Simulation summary

According to HISS, oxygen interstitial in low-density a-InGaZnO4 with a density of 5.53 g cm⁻³ (at a site where it rests at charge 0 as a peroxide ion, with O bonded to Ga at 1.86 Å, and O bonded to Zn at 2.12 Å, Zn at 2.14 Å, In at 2.22 Å) (remark: a learned potential made the glass; not checked against measurements, and a related check on crystals missed; a single hole may be bound too weakly; one site in one model) has a (0/-) thermodynamic transition level below the conduction band edge of 1.15 eV and a (0/-) thermodynamic transition level above the valence band edge of 2.41 eV.

According to hybrid DFT (HSE06), interstitial Mo in alpha-quartz GeO2 (P3121) (remark: a lower state may be missing; less sure for a partly filled d or f shell; the host's gap may be too narrow; this method missed its lab check) has a (+/0) thermodynamic transition level below the conduction band edge of 1.54 eV, a (0/-) thermodynamic transition level below the conduction band edge of 0.77 eV and a (-/2-) thermodynamic transition level below the conduction band edge of 0.48 eV.